Simulation summary

Crystal  Symmetry  Method  Result
RhGeSb  P21/c, #14  DFT-r2SCAN  Rh-4d N(EF) per eV per Rh atom 0.31; Ge-4s N(EF) per eV per Ge atom 0.041; Ge-4p N(EF) per eV per Ge atom 0.42; Sb-5s N(EF) per eV per Sb atom 0.026; Sb-5p N(EF) per eV per Sb atom 0.54
LaAu11Zn  C2/m, #12  DFT-r2SCAN  La-5d N(EF) per eV per La atom 0.52; La-4f N(EF) per eV per La atom 0.10; Au-5d N(EF) per eV per Au atom 0.073; Zn-3d N(EF) per eV per Zn atom 0.007
Ni2Pt3Ge  Cmmm, #65  DFT-r2SCAN  Ni-3d N(EF) per eV per Ni atom 1.12; Pt-5d N(EF) per eV per Pt atom 0.42; Ge-4s N(EF) per eV per Ge atom 0.086; Ge-4p N(EF) per eV per Ge atom 0.18
ScAu4In  C2/m, #12  DFT-r2SCAN  Sc-3d N(EF) per eV per Sc atom 0.63; Au-5d N(EF) per eV per Au atom 0.051; In-5s N(EF) per eV per In atom 0.10; In-5p N(EF) per eV per In atom 0.31
La3AlSn2  Pnma, #62  DFT-r2SCAN  La-5d N(EF) per eV per La atom 0.76; La-4f N(EF) per eV per La atom 0.051; Al-3p N(EF) per eV per Al atom 0.18; Sn-5s N(EF) per eV per Sn atom 0.011; Sn-5p N(EF) per eV per Sn atom 0.15
Ba6BiTe2At3  C2/m  r2SCAN+rVV10  Ba-5d N(EF) per eV per Ba atom 0.73; Bi-6s N(EF) per eV per Bi atom 0.010; Bi-6p N(EF) per eV per Bi atom 0.057; Te-5s N(EF) per eV per Te atom 0.011; Te-5p N(EF) per eV per Te atom 0.032; At-6p N(EF) per eV per At atom 0.035
SnNb4Se8  C2/m, #12  r2SCAN+rVV10  Sn-5s N(EF) per eV per Sn atom 0.016; Sn-5p N(EF) per eV per Sn atom 0.21; Nb-4d N(EF) per eV per Nb atom 1.11; Se-4p N(EF) per eV per Se atom 0.16
YPd3Au4  Immm, #71  DFT-r2SCAN  Y-4d N(EF) per eV per Y atom 0.44; Pd-4d N(EF) per eV per Pd atom 0.21; Au-5d N(EF) per eV per Au atom 0.11
YPt8P2  C2/m, #12  DFT-r2SCAN  Y-4d N(EF) per eV per Y atom 0.27; Pt-5d N(EF) per eV per Pt atom 0.37; P-3p N(EF) per eV per P atom 0.22
Ti3ZnAl  Cmcm  DFT-r2SCAN  Ti-3d N(EF) per eV per Ti atom 0.63; Zn-3d N(EF) per eV per Zn atom 0.011; Al-3p N(EF) per eV per Al atom 0.19
Sc3Zr5N8  R-3m, #166  DFT-r2SCAN  Sc-3d N(EF) per eV per Sc atom 0.24; Zr-4d N(EF) per eV per Zr atom 0.46; N-2p N(EF) per eV per N atom 0.087
Mg2TiTaN4  P2/m, #10  DFT-r2SCAN  Ti-3d N(EF) per eV per Ti atom 0.85; Ta-5d N(EF) per eV per Ta atom 0.59; N-2p N(EF) per eV per N atom 0.11
Cu2AsSe3  Fdd2, #43  DFT-r2SCAN  Cu-3d N(EF) per eV per Cu atom 0.51; As-4s N(EF) per eV per As atom 0.15; As-4p N(EF) per eV per As atom 0.18; Se-4p N(EF) per eV per Se atom 0.73
Ag5Br4Cl2  C2/m, #12  r2SCAN+rVV10  Ag-4d N(EF) per eV per Ag atom 0.52; Br-4p N(EF) per eV per Br atom 0.86; Cl-3p N(EF) per eV per Cl atom 0.37
Ta5Nb4Pt  P4/mmm, #123  DFT-r2SCAN  Ta-5d N(EF) per eV per Ta atom 0.90; Nb-4d N(EF) per eV per Nb atom 0.98; Pt-5d N(EF) per eV per Pt atom 0.32
Sr2Zn4Sn3Ge  P-4m2, #115  DFT-r2SCAN  Sr-4d N(EF) per eV per Sr atom 0.18; Zn-3d N(EF) per eV per Zn atom 0.011; Sn-5s N(EF) per eV per Sn atom 0.033; Sn-5p N(EF) per eV per Sn atom 0.39; Ge-4s N(EF) per eV per Ge atom 0.077; Ge-4p N(EF) per eV per Ge atom 0.47
EuIrSn2  Cmcm  DFT-r2SCAN  Eu-5d N(EF) per eV per Eu atom 0.33; Eu-4f N(EF) per eV per Eu atom 0.83; Ir-5d N(EF) per eV per Ir atom 0.37; Sn-5s N(EF) per eV per Sn atom 0.040; Sn-5p N(EF) per eV per Sn atom 0.23
Y7AuS5  Cmcm  DFT-r2SCAN  Y-4d N(EF) per eV per Y atom 0.74; Au-5d N(EF) per eV per Au atom 0.10; S-3p N(EF) per eV per S atom 0.074
Ni3AuGa2  P4/mmm  DFT-r2SCAN  Ni-3d N(EF) per eV per Ni atom 0.58; Au-5d N(EF) per eV per Au atom 0.10; Ga-4s N(EF) per eV per Ga atom 0.039; Ga-4p N(EF) per eV per Ga atom 0.24
MnPd6Cu  P4/mmm  DFT-r2SCAN  Mn-3d N(EF) per eV per Mn atom 0.15; Pd-4d N(EF) per eV per Pd atom 1.04; Cu-3d N(EF) per eV per Cu atom 0.19
Mg3ZnGa4  C2/m  DFT-r2SCAN  Zn-3d N(EF) per eV per Zn atom 0.015; Ga-4s N(EF) per eV per Ga atom 0.085; Ga-4p N(EF) per eV per Ga atom 0.40
LuFeB4  Pbam, #55  DFT-r2SCAN  Lu-5d N(EF) per eV per Lu atom 0.15; Lu-4f N(EF) per eV per Lu atom 0.007; Fe-3d N(EF) per eV per Fe atom 0.60; B-2p N(EF) per eV per B atom 0.085
La2RuAl3  P63/mmc, #194  DFT-r2SCAN  La-5d N(EF) per eV per La atom 0.27; La-4f N(EF) per eV per La atom 0.048; Ru-4d N(EF) per eV per Ru atom 0.41; Al-3p N(EF) per eV per Al atom 0.17
ScHf3Ir12  P4/mmm, #123  DFT-r2SCAN  Sc-3d N(EF) per eV per Sc atom 0.55; Hf-5d N(EF) per eV per Hf atom 0.41; Ir-5d N(EF) per eV per Ir atom 0.80
HgIn4As4Se  R3m, #160  r2SCAN+rVV10  Hg-5d N(EF) per eV per Hg atom 0.00; In-5s N(EF) per eV per In atom 0.00; In-5p N(EF) per eV per In atom 0.00; As-4s N(EF) per eV per As atom 0.00; As-4p N(EF) per eV per As atom 0.002; Se-4p N(EF) per eV per Se atom 0.002
Sr2Pt3AuZn4  P-4m2  DFT-r2SCAN  Sr-4d N(EF) per eV per Sr atom 0.36; Pt-5d N(EF) per eV per Pt atom 0.20; Au-5d N(EF) per eV per Au atom 0.073; Zn-3d N(EF) per eV per Zn atom 0.008
Sr3Ir2Sb3  Cmcm, #63  r2SCAN+rVV10  Sr-4d N(EF) per eV per Sr atom 0.39; Ir-5d N(EF) per eV per Ir atom 0.72; Sb-5s N(EF) per eV per Sb atom 0.029; Sb-5p N(EF) per eV per Sb atom 0.41
Ta3CS3  P21/m  DFT-r2SCAN  Ta-5d N(EF) per eV per Ta atom 0.47; C-2p N(EF) per eV per C atom 0.048; S-3p N(EF) per eV per S atom 0.10
LaZrGe  I4/mmm, #139  DFT-r2SCAN  La-5d N(EF) per eV per La atom 0.54; La-4f N(EF) per eV per La atom 0.052; Zr-4d N(EF) per eV per Zr atom 0.93; Ge-4s N(EF) per eV per Ge atom 0.008; Ge-4p N(EF) per eV per Ge atom 0.16
Y2Ag2Ga3  Cmcm, #63  DFT-r2SCAN  Y-4d N(EF) per eV per Y atom 0.92; Ag-4d N(EF) per eV per Ag atom 0.13; Ga-4s N(EF) per eV per Ga atom 0.026; Ga-4p N(EF) per eV per Ga atom 0.64
Y6BiAs3P2  C2/m, #12  r2SCAN+rVV10  Y-4d N(EF) per eV per Y atom 0.12; Bi-6s N(EF) per eV per Bi atom 0.00; Bi-6p N(EF) per eV per Bi atom 0.17; As-4s N(EF) per eV per As atom 0.00; As-4p N(EF) per eV per As atom 0.076; P-3p N(EF) per eV per P atom 0.058
ScTaAl2  Pmmm, #47  DFT-r2SCAN  Sc-3d N(EF) per eV per Sc atom 0.63; Ta-5d N(EF) per eV per Ta atom 0.84; Al-3p N(EF) per eV per Al atom 0.20